Calculated properties

r²SCAN run on scandium nitride(100) surface [Fm-3m], Sc site 0.01 Å under the highest surface atom, optimized 1×1 slab, 15.7 Å thick, cut between layers with spacing d = 2.25 Å, Sc + N termination at both top and bottom finished: atomic displacement along the outward surface normal from the bulk-truncated position = -0.06 angstrom, in-plane displacement from the bulk position = 0.00 angstrom, Bader charge = 1.87 e, closest Sc-N contact = 2.178 angstrom
GGA-PBEsol run on Ni [Fm-3m], step along [010] on the (100) surface, unreconstructed, one layer high, from the vicinal (401) surface with terraces 6.9 Å wide, for the Ni atom with 9 neighbours within 2.94 Å finished: outward relaxation perpendicular to the vicinal surface relative to the bulk-terminated position = 0.03 angstrom, mean bond-length relaxation (d − d_bulk)/d_bulk = -0.4 %, centre of the occupied d band (εd − EF) = -1.79 eV, atomic moment μat = 0.70 μ_B
r²SCAN run on diplatinum silicide(001) surface [I4/mmm], relaxed 1×1 slab, t = 17.9 Å, layer spacing d = 1.49 Å at the cut, as-cleaved Si/Pt surfaces, uppermost Pt on the Pt surface finished: atomic displacement along the outward surface normal from the bulk-truncated position = -0.11 angstrom, in-plane displacement from the bulk position = 0.00 angstrom, Bader charge = -0.59 e, closest Pt-Si contact = 2.389 angstrom
GGA-PBEsol run on cobalt [P63/mmc], [0001]-oriented step edge on the (10-10) face, one-layer step derived from non-reconstructed vicinal (6-1-50), 13.5 Å terraces capped by a narrowly spaced plane pair, second most energetically favorable edge termination at the PBEsol level, its lowest-coordination site being Co with 5 nearest neighbors, results for the Co atom having 5 neighbors inside a 2.92 Å radius finished: outward relaxation perpendicular to the vicinal surface relative to the bulk-terminated position = -0.20 angstrom, mean bond-length relaxation (d − d_bulk)/d_bulk = -4.0 %, centre of the occupied d band (εd − EF) = -1.98 eV, atomic moment μat = 1.90 μ_B
r²SCAN run on silica(001) surface [P42/mnm], Si- and O-terminated rutile-type slab, same termination on both sides, 16.0 Å thick, 1×1 relaxed cell, separation 1.33 Å across the cleavage plane, Si 0.35 Å deeper than the outermost atom (remark: may depend on the slab's thickness) finished: atomic displacement along the outward surface normal from the bulk-truncated position = -0.22 angstrom, in-plane displacement from the bulk position = 0.00 angstrom, Bader charge = 3.18 e, closest Si-O contact = 1.658 angstrom
r²SCAN run on chromium disilicide(0001) surface [P6222], C40 phase, 18.9 Å thick slab, relaxed (1×1) surface cell, cleaved across a 2.10 Å interlayer spacing, mixed Cr–Si termination on both faces, Cr atom 2.18 Å below the topmost atom finished: atomic displacement along the outward surface normal from the bulk-truncated position = 0.00 angstrom, in-plane displacement from the bulk position = 0.00 angstrom, Bader charge = 0.38 e, closest Cr-Si contact = 2.453 angstrom, atomic moment μat = 0.02 μ_B
GGA-PBEsol run on tungsten [Im-3m], [0-11] step (for a miscut toward (100)) on the (211) surface, vicinal (311), 7.3 Å terraces, step height 1 ML, no reconstruction, avg. over W sites with CN = 12 for r_cut = 3.28 Å finished: outward relaxation perpendicular to the vicinal surface relative to the bulk-terminated position = 0.04 angstrom, mean bond-length relaxation (d − d_bulk)/d_bulk = -0.6 %, centre of the occupied d band (εd − EF) = -2.69 eV
GGA-PBEsol run on molybdenum [Im-3m], kink in the [-111]-directed step bounding the (211) terrace, vicinal model: unreconstructed (15 5 8), interkink distance = 8.1 Å, terrace width = 10.6 Å, Mo site average for coordination 10 within 3.25 Å finished: outward relaxation perpendicular to the vicinal surface relative to the bulk-terminated position = -0.09 angstrom, mean bond-length relaxation (d − d_bulk)/d_bulk = -1.8 %, centre of the occupied d band (εd − EF) = -2.40 eV
r²SCAN run on titanium aluminide(101) surface [P4/mmm], L1₀, 15.6 Å slab relaxed in a 1×1 surface cell, cleaved between planes 1.42 Å apart, mixed Ti/Al termination on both faces, Ti atom 1.43 Å below the outermost atom (remark: r2SCAN probably overstates the clean faces' magnetism) finished: atomic displacement along the outward surface normal from the bulk-truncated position = -0.02 angstrom, in-plane displacement from the bulk position = 0.07 angstrom, Bader charge = 0.69 e, shortest Ti-Ti interatomic distance = 2.747 angstrom, atomic moment μat = 0.61 μ_B
GGA-PBEsol run on iron palladium(001) surface [P4/mmm], L1_0 18.6 Å slab relaxed in a (1×1) surface cell, cut across a 1.86 Å interplanar gap, Pd-terminated side (opposite side Fe-terminated), Fe site 1.78 Å beneath the outermost atom finished: atomic displacement along the outward surface normal from the bulk-truncated position = 0.01 angstrom, in-plane displacement from the bulk position = 0.00 angstrom, Bader charge = 0.53 e, closest Fe-Pd contact = 2.594 angstrom, atomic moment μat = 2.94 μ_B
r²SCAN run on scandium(10-11) surface [P63/mmc], 17.6 Å thick slab, relaxed (1×1) surface, cleaved between atomic layers 2.10 Å apart, Sc atom 2.35 Å below the topmost atom (remark: a lower, probably false magnetic state was set aside) finished: atomic displacement along the outward surface normal from the bulk-truncated position = 0.02 angstrom, in-plane displacement from the bulk position = 0.01 angstrom, shortest Sc-Sc interatomic distance = 3.143 angstrom
GGA-PBEsol run on iridium [Fm-3m], [001]-oriented step edge on the (110) face, 9-fold coordinated Ir atom (neighbors within 3.25 Å) on the stepped (430) surface with 9.5 Å wide terraces and unreconstructed single-layer steps finished: outward relaxation perpendicular to the vicinal surface relative to the bulk-terminated position = -0.05 angstrom, mean bond-length relaxation (d − d_bulk)/d_bulk = -0.9 %, centre of the occupied d band (εd − EF) = -3.21 eV
GGA-PBEsol run on titanium nitride [Fm-3m], close-packed A-type step (square microfacet) on the Ti-terminated (111) surface, vicinal (112), terrace width = 6.9 Å, step height = 1 layer, unreconstructed, minimum-energy edge termination (PBEsol, midpoint μ), CN_min = 3 (N), N excess vs bulk + terraces = 1.3 atoms/period, site: Ti with CN = 3, r_cut = 2.53 Å finished: outward relaxation perpendicular to the vicinal surface relative to the bulk-terminated position = -0.23 angstrom, mean bond-length relaxation (d − d_bulk)/d_bulk = -7.1 %, centre of the occupied d band (εd − EF) = -2.96 eV
r²SCAN run on osmium(0001) surface [P63/mmc], topmost Os site, optimized 1×1 slab, 17.3 Å thick, cut between layers with spacing d = 2.16 Å finished: atomic displacement along the outward surface normal from the bulk-truncated position = -0.07 angstrom, in-plane displacement from the bulk position = 0.00 angstrom, Bader charge = -0.08 e, shortest Os-Os interatomic distance = 2.611 angstrom
r²SCAN run on silicon(10-10) surface [P63/mmc], hexagonal-diamond structure, 19.9 Å slab, relaxed in the 1×1 cell, cut between atomic planes 2.21 Å apart, for the outermost Si atom finished: atomic displacement along the outward surface normal from the bulk-truncated position = 0.07 angstrom, in-plane displacement from the bulk position = 0.05 angstrom, Bader charge = 0.26 e, shortest Si-Si interatomic distance = 2.222 angstrom
r²SCAN run on tantalum nitride(110) surface [Fm-3m], N-terminated side of a relaxed 15.5 Å, 1×1 slab whose other side ends in Ta, cut splitting one plane between the faces, Ta at 1.05 Å depth below the outermost atom (remark: in r2SCAN the structure is unstable, or nearly so, even before it's strained; may depend on the slab's thickness; r2SCAN probably overstates the clean faces' magnetism; the clean faces are a reconstruction, which may need heat to form; the slab may have begun to change phase, so it may depend on the thickness; the slab has begun to turn into another phase) finished: atomic displacement along the outward surface normal from the bulk-truncated position = 0.35 angstrom, in-plane displacement from the bulk position = 0.09 angstrom, Bader charge = 2.48 e, closest Ta-N contact = 1.878 angstrom
r²SCAN run on quicklime(100) surface [Fm-3m], Ca site 2.37 Å under the highest surface atom, optimized 1×1 slab, 16.8 Å thick, cut between layers with spacing d = 2.40 Å, Ca + O termination at both top and bottom finished: atomic displacement along the outward surface normal from the bulk-truncated position = 0.00 angstrom, in-plane displacement from the bulk position = 0.00 angstrom, Bader charge = 1.51 e, closest Ca-O contact = 2.342 angstrom
r²SCAN run on VSi2 [P6222], (0001) surface, C40 structure, 19.0 Å slab, relaxed in the 1×1 cell, cut between atomic planes 2.11 Å apart, with V and Si outermost on both sides, for the V atom 2.16 Å below the outermost atom (remark: r2SCAN probably overstates the clean faces' magnetism) finished: atomic displacement along the outward surface normal from the bulk-truncated position = 0.00 angstrom, in-plane displacement from the bulk position = 0.00 angstrom, Bader charge = 0.85 e, closest V-Si contact = 2.487 angstrom, atomic moment μat = 0.15 μ_B
r²SCAN run on silicon carbide(10-14) surface [P63mc], 4H, slab thickness 16.5 Å, relaxed in a 1×1 in-plane cell, cleavage plane between layers spaced 0.16 Å, Si and C terminations on opposite faces, C-terminated side, Si atom at depth 0.67 Å below the outermost atom (remark: may depend on the slab's thickness) finished: atomic displacement along the outward surface normal from the bulk-truncated position = -0.04 angstrom, in-plane displacement from the bulk position = 0.24 angstrom, Bader charge = 2.72 e, closest Si-C contact = 1.854 angstrom, atomic moment μat = 0.00 μ_B
r²SCAN run on TiO2 [P42/mnm], (101) surface, rutile-type structure, 17.4 Å slab, relaxed in the 1×1 cell, cut between atomic planes 0.97 Å apart, with O outermost on both sides, on one of the slab's two faces, for the O atom 1.45 Å below the outermost atom (remark: may depend on the slab's thickness) finished: atomic displacement along the outward surface normal from the bulk-truncated position = 0.03 angstrom, in-plane displacement from the bulk position = 0.02 angstrom, Bader charge = -1.21 e, closest O-Ti contact = 1.877 angstrom
r²SCAN run on zirconium dioxide(100) surface [P42/nmc], tetragonal structure, 18.0 Å slab, relaxed in the 1×1 cell, cut between atomic planes 1.80 Å apart, with Zr and O outermost on both sides, for the outermost O atom (remark: may depend on the slab's thickness) finished: atomic displacement along the outward surface normal from the bulk-truncated position = 0.17 angstrom, in-plane displacement from the bulk position = 0.86 angstrom, Bader charge = -1.32 e, closest O-Zr contact = 2.114 angstrom
r²SCAN run on zinc telluride(111) surface [F-43m], relaxed 21.2 Å slab, p(1×1), cleavage between layers spaced 2.65 Å, Zn and Te terminations, Zn-terminated surface, uppermost Te atom (remark: may depend on the slab's thickness) finished: atomic displacement along the outward surface normal from the bulk-truncated position = 0.18 angstrom, in-plane displacement from the bulk position = 0.04 angstrom, Bader charge = -0.54 e, closest Te-Zn contact = 2.585 angstrom
r²SCAN run on Ti2AlN(10-10) surface [P63/mmc], MAX-phase structure, 15.5 Å slab, relaxed in the 1×1 cell, a corrugated cut whose sides interlock by 0.86 Å, with Al outermost on both sides, for the Ti atom 2.36 Å below the outermost atom finished: atomic displacement along the outward surface normal from the bulk-truncated position = 0.00 angstrom, in-plane displacement from the bulk position = 0.04 angstrom, Bader charge = 1.44 e, closest Ti-N contact = 2.048 angstrom
GGA-PBEsol run on rhodium metal [Fm-3m], kink in a close-packed, triangular-microfaceted step of type B bounding the (111) terrace, vicinal model: unreconstructed (17 19 9), interkink distance = 12.0 Å, terrace width = 7.7 Å, Rh site average for coordination 9 within 3.20 Å finished: outward relaxation perpendicular to the vicinal surface relative to the bulk-terminated position = -0.05 angstrom, mean bond-length relaxation (d − d_bulk)/d_bulk = -1.0 %, centre of the occupied d band (εd − EF) = -2.63 eV